First-principles data

CuGa5Se4 (I-4) by r²SCAN+rVV10 => G-modulus 17 GPa, Young's modulus (Y) 45 GPa